Simulation summary

DFT (r2SCAN) predicts that Nb at the Σ19 (116)[1-10] symmetric tilt grain boundary in bcc Mo (one solute atom per 0.61 nm²) (remark: this method missed its lab check) has a segregation energy from a substitutional site in bulk Mo (negative if bound) (most stable site) of -0.40 eV.

LDA on r²SCAN+rVV10 geometries gives the (21-30)-plane 180° domain wall of wz-Al0.250Ga0.750N (IDB* structure, kink-kink separation 2.5 cells, kink-mediated wall motion using the existing kinks, one random occupation of 216 sites) (remark: not checked against measurements) a wall energy of 370 mJ/m².

r²SCAN+rVV10 predicts that N2O adsorbed on a bare Si0.5Ge0.5(100) slab, p(2×2), dimers buckled (associative (non-dissociative) adsorption at 0.82 nm⁻²) (remark: one random arrangement of the alloy; at best metastable, as a reacted form is lower in r2SCAN+rVV10) has a deformation energy of the surface of 0.13 eV, a deformation energy of the adsorbate of 0.01 eV, an interaction energy of the deformed adsorbate and surface of -0.46 eV, a nonlocal dispersion term of the adsorption energy of -0.13 eV, a zero-point energy change on adsorption of 0.02 eV and a highest harmonic wavenumber of the adsorbate of 2373 cm-1.

ωB97M-V/SMD//B3LYP-D4 predicts that HF-induced splitting of GeH(SiH3)(OH)-SiH3 (SiGe model cluster) at its Ge–Si bond under aqueous conditions (extra explicit waters: 3, etchant: 1 M, mechanism: associative) (remark: this method missed its lab check) has a Gibbs energy of the reactant complex relative to the separated reactants (25 °C) of 16.4 kJ/mol, a Gibbs energy of the first transition state relative to the separated reactants (Ge-F forms and 4 H transfers, 25 °C) of 61.7 kJ/mol, a Gibbs energy of the intermediate relative to the separated reactants (adduct, 25 °C) of 3.3 kJ/mol, a Gibbs energy of the second transition state relative to the separated reactants (Ge-Si breaks and 2 H transfers, 25 °C) of 156.5 kJ/mol and a Gibbs energy of the product complex relative to the separated reactants (25 °C) of -12.3 kJ/mol.

ωB97M-V//ωB97X-D3(BJ) predicts that the GeH3⁻ + OH dissociation channel of gas-phase GeH3(OH)⁻ (remark: not checked against measurements; the ion is at best metastable) has a dissociation energy at 0 K of 1.85 eV.

r²SCAN with a full core hole predicts that an O atom (neighbours Ga at 1.86 Å (which has 4 O), Zn at 1.99 Å (4 O), In at 2.13 Å (5 O); 1.7 Å from the defect) at an O vacancy (charge +2; the missing O was bonded to 1 In, 1 Ga and 1 Zn; nearest metals Zn at 2.0 Å, In at 2.3 Å, Ga at 2.9 Å, Zn at 3.2 Å and Ga at 3.3 Å) in low-density non-crystalline InGaZnO4 (mass density 4.75 g/cm³) (remark: such values missed their lab check; a learned potential made the glass) has a shift of the onset of the O K-edge absorption (relative to the same atom without the defect) of 0.24 eV and a shift of the centroid of the O K-edge absorption (relative to the same atom without the defect) of -0.06 eV.

optB88-vdW//rev-vdW-DF2 gives CH3CNCH2(ads) → CH2CNCH2(ads) + H(ads) on RhAl(110) with mixed Al/Rh termination (remark: the same calculation in rev-vdW-DF2 missed its lab check) an activation barrier from the adsorbed reactant of 0.70 eV.

RPBE//rev-vdW-DF2 predicts that the surface reaction CHCHCHC* + O* ⟶ CCHCHC* + OH* on the Ru(10-11) slab has an activation barrier from the separately adsorbed reactants of 1.46 eV.

rev-vdW-DF2 gives CH3CH(CH3)NCCH3 adsorbed on Al-terminated θ-CuAl2(001) a net Bader charge on the adsorbate of -1.73 e, a work function change on adsorption (one adsorbate per 1.46 nm²) of -0.31 eV and a highest harmonic wavenumber of the adsorbate of 3010 cm-1.

ωB97M-V without VV10//ωB97X-D3(BJ) gives gaseous GaMe(OSiH3) (name: methyl(siloxo)gallium) (remark: not checked against measurements) a mean static electronic polarizability of 11.8 Å³.

PBE0-D3(BJ)/SMD//B3LYP-D4 with no outer waters predicts that the aqueous half-reaction [MoOCl(OH)3(H2O)]⁻ + H⁺ + e⁻ ⇌ [MoCl(OH)4(H2O)]⁻ (remark: the same calculation in ωB97M-V/SMD missed its lab check; the method's mean absolute error on like measurements is 0.38 V) has a standard reduction potential vs SHE of -0.39 V.

r²SCAN ΔSCF predicts that a random atom in amorphous mixed oxide of indium, gallium and zinc in the atomic proportions 3:1:1 (no defects) (remark: not checked against measurements; a learned potential made the glass) has a core-level O 1s binding-energy shift (relative to its element's mean in the defect-free film, mean over the 5 sites where it's bonded to 3 In) of -0.43 eV, a core-level O 1s binding-energy shift (relative to its element's mean in the defect-free film, mean over the 7 sites where it's bonded to 3 In and 1 Ga) of 0.29 eV, a core-level O 1s binding-energy shift (relative to its element's mean in the defect-free film, mean over the 4 sites where it's bonded to 4 In) of -0.05 eV, a core-level Zn 2p binding-energy shift (relative to its element's mean in the defect-free film, mean over 8 sites) of -0.10 eV, a core-level Zn 2p binding-energy shift (relative to its element's mean in the defect-free film, lowest of 8 sites) of -0.31 eV and a core-level Zn 2p binding-energy shift (relative to its element's mean in the defect-free film, highest of 8 sites) of 0.10 eV.

r²SCAN+rVV10 predicts that a top Al atom (originally bonded to 3 O) carrying 3 hfac (the surface has 3 H on its O atoms) on clean (0001)-oriented α-Al2O3 slab (1.37 nm² surface cell) (remark: a state may be metastable; crowded by its periodic images) has a Bader charge of the Al atom of 2.62 e, a total Bader charge of the ligands of -2.79 e, an outward displacement of the Al atom of 1.17 Å, a length of the Al atom's shortest bond to the surface of 1.87 Å and a number of the Al atom's remaining bonds to the surface of 3.

r²SCAN molecular dynamics gives one impact of a neutral 35 eV Ar atom on Si(100)-2×1 fully covered by F-Si-Si-F dimers (incident along the normal, on a line that passes 1.31 Å from Si 2.5 Å below the top and 0.63 Å from Si 3.9 Å below the top, slab at 0 K) (remark: one trajectory, not a mean) a greatest depth of the Ar (below the host's highest atom, negative above it) of 4.48 Å, a closest approach of the projectile to any F atom of 2.16 Å, a closest approach of the projectile to any Si atom of 1.60 Å, a greatest recoil energy of any of the slab's Si atoms of 11.95 eV and a greatest recoil energy of any of the slab's F atoms of 0.45 eV.

PBE0-D4//rev-vdW-DF2 predicts that solid Cu(C7H10F6NO)2 (C7H10F6NO has SMILES CNC(C)CC([O-])(C(F)(F)F)C(F)(F)F) (crystal of discrete molecules packed in P2/c, 2 f.u. in the primitive cell) (remark: the same calculation in rev-vdW-DF2 missed its lab check on differences between like compounds; melting and decomposition are ignored; this method overstates metal-organics' vapor pressures, on average over tenfold) has a log10 of the vapor pressure in Pa (25 °C) of -1.2, a log10 of the vapor pressure in Pa (100 °C) of 2.3, a log10 of the vapor pressure in Pa (150 °C) of 4.0, a log10 of the vapor pressure in Pa (200 °C) of 5.2 and a sublimation temperature at a vapor pressure of 1 Torr of 368 K.

transition-state theory on HSE06-D3(BJ)//r²SCAN+rVV10 gives the reaction N-H* + Ru(dmpd)2 → N-Ru(dmpd)* + Hdmpd (Ru(dmpd)2 = bis(2,4-dimethylpentadienyl)ruthenium) at a full inhibitor layer of acetylacetone (enol) (bound by Hacac + NH2* → C5H7O2* + NH3; 3.4 per nm²) on amorphous Si3N4 with 4.3 NH2 and 4.3 NH per nm² (1.16 nm² cell, gas at 10 Pa) (remark: not checked against measurements; from a constrained structure, not a true saddle; its edge-sharing tetrahedra may be unusually reactive; one patch of a glass that a learned potential made; the slab has a lower form; with estimated vibrations) a log10 of the rate constant of the reaction from the adsorbed state in s⁻¹ (250 °C) of -83.6.

transition-state theory on r²SCAN+rVV10 gives tetrakis(dimethylamido)hafnium adsorbed on a full inhibitor layer of trimethoxy(phenyl)silane (bound by SiPh(OMe)3 + H* → SiC8H11O2* + CH4O; 2.5 per nm²) on amorphous HfO2 with 6.7 OH per nm² (1.19 nm² cell) (remark: not checked against measurements; one patch of a glass that a learned potential made; with estimated vibrations) a Arrhenius activation energy of molecular desorption (250 °C) of 0.74 eV, a log10 of the prefactor of molecular desorption in s⁻¹ (250 °C) of 19.1, a log10 of the rate constant of molecular desorption in s⁻¹ (150 °C) of 10.2, a log10 of the rate constant of molecular desorption in s⁻¹ (250 °C) of 11.9 and a log10 of the rate constant of molecular desorption in s⁻¹ (350 °C) of 13.1.

harmonic transition-state theory on optB88-vdW//rev-vdW-DF2 predicts that the dissociation of SiCl2* into SiCl* and Cl* on the Si-terminated TiSi(210) surface (lattice parameters b < c < a) (remark: the same calculation in rev-vdW-DF2 missed its lab check on barriers) has a log10 of the forward rate constant in s⁻¹ (200 °C) of 11.8, a log10 of the forward rate constant in s⁻¹ (300 °C) of 12.0, a log10 of the forward rate constant in s⁻¹ (400 °C) of 12.1, a log10 of the backward rate constant in s⁻¹ (300 °C, per site at unit coverages) of 11.2 and a log10 of the reaction probability per collision from the gas (300 °C) of 0.0.

r²SCAN+rVV10 gives CF adsorbed on the clean, buckled-dimer Ge(100)-p(2×2) surface (associative (non-dissociative) adsorption at 0.78 nm⁻²) (remark: at best metastable, as a reacted form is lower in r2SCAN+rVV10) a net Bader charge on the adsorbate of -0.83 e, a vacuum level shift on adsorption of 0.09 eV and a magnitude of the adsorbate's Hirshfeld spin moment of 0.00 μB.

ωB97M-V//ωB97X-D3(BJ) gives the gas-phase dissociation GeCl3(NEtMe) → GeCl2(NEtMe) + Cl (remark: not checked against measurements) a bond dissociation energy at 0 K of 3.79 eV.

PBE0-D3(BJ)//ωB97X-D3(BJ) predicts that gaseous CH2C≡CH (name: propargyl radical) (remark: not checked against measurements) has a vertical ionization energy of 8.77 eV, a vertical electron affinity of 0.58 eV and an anion vertical detachment energy of 1.37 eV.

r²SCAN-D4/SMD//B3LYP-D4 gives the forward reaction of the aqueous equilibrium H2O2 + [B(OH)3(OOH)]⁻ ⇌ H2O + [B(OH)2(OOH)2]⁻ (un-ionized molecules at 1 M in pure water, without explicit solvation) (remark: checked against only a few measurements) a Gibbs energy of reaction at 25 °C of -13.8 kJ/mol.

PBE0-D3(BJ)//ωB97X-D3(BJ) gives the gas-phase ion-pair formation e⁻ + RhCp(CO)(NMe3) → RhCp(NMe3)⁻ + CO⁺ + e⁻ (remark: not checked against measurements; the double hybrid and the other functionals disagree; a ground state's spin is unsure) a thermochemical threshold energy at 0 K of 16.32 eV.

ωB97X-D3(BJ) predicts that gaseous Ta(SH)⁻ (quartet, anion of: (sulfanyl)tantalum) has a Hirshfeld charge on the Ta atom of -0.62 e, a Hirshfeld charge on the sulfanyl ligand of -0.38 e, a Hirshfeld spin population on the Ta atom of 2.90 and a Hirshfeld spin population on the sulfanyl ligand of 0.10.

r²SCAN+rVV10 predicts that the (10-10)-plane 180° domain wall of wz-MgTe (IDB* polarity boundary, zigzag orientation) (remark: not checked against measurements) has a wall energy of 72.4 mJ/m², a barrier for the whole wall to move one step of 162.7 mJ/m² and a change in polarization across the wall of 87.7 μC/cm².

LAK on r²SCAN geometries gives a Zn atom (bonded to 4 O; 2.69 Å from the defect) at interstitial H (charge -1; as H on metal; nearest metals Ga at 1.8 Å, In at 2.1 Å, Zn at 2.6 Å, Zn at 2.7 Å and In at 3.0 Å) in amorphous mixed oxide of indium, gallium and zinc in the atomic proportions 2:1:1 (remark: such values missed their lab check; a learned potential made the glass; usually not the lowest form at this charge) a quadrupole coupling C_Q of ⁶⁷Zn of -21.1 MHz.

PBEsol ΔSCF on r²SCAN+rVV10 geometries predicts that an N atom (bonded to 3 H, and to Al of the surface) of intact adsorbed NH3 on pristine NiAl (110) facet (adsorbed at an areal density of 1.08/nm²) (remark: not checked against measurements) has a core-level N 1s binding-energy shift (relative to N bonded to 3 H in gaseous NH3, after adding the adsorbate-free surface's work function) of -0.19 eV.

DFT (r2SCAN) predicts that SrNi2Al9 (P6/mmm) (r2SCAN structure) has a product ρλ of resistivity and mean free path (constant mean free path, along a) of 21.1 ×10⁻¹⁶ Ω m², a product ρλ of resistivity and mean free path (constant mean free path, along c) of 15.7 ×10⁻¹⁶ Ω m² and a product ρλ of resistivity and mean free path (constant mean free path, from the conductivity's mean over directions) of 19.0 ×10⁻¹⁶ Ω m².

r²SCAN+rVV10 predicts that a C atom (bonded to 3 H and N; one of 4 alike) of gaseous tetramethylethylenediamine (tmeda) (isolated, in vacuum) has a shortest bond length C-H of 1.09 Å, a longest bond length C-H of 1.11 Å and a bond length C-N of 1.45 Å.

RPBE predicts that Si_2O≡Si dangling bond near the interface in Si(001)/SiO2/HfO2 (0.6 Å into the Si from interface 1, the upper (001) face of Si against SiO2, total charge 0, reaction: Si-H + H′2 → Si-H′ + HH′) (remark: one path at one site in one model; the same calculation in HSE06 missed its lab check) has an energy of the initial state relative to the neutral passivated site alone and H2 in the gas of 0.86 eV and an energy of the final state relative to the neutral passivated site alone and H2 in the gas of 0.34 eV.

B2GP-PLYP-D3(BJ)//ωB97X-D3(BJ) predicts that the gas-phase dissociative ionization e⁻ + InMe2(NSi2H6) → InMe(NSi2H6) + CH3⁺ + 2 e⁻ (remark: not checked against measurements) has a thermochemical threshold energy at 0 K of 12.41 eV.

r²SCAN+rVV10//rev-vdW-DF2 gives SiBr2I2* → SiBrI2* + Br* on the Si-terminated (10-11) surface of hexagonal MoSi2 (remark: not checked against measurements; the surface itself rearranges) a reaction energy (each species adsorbed separately) of -1.52 eV.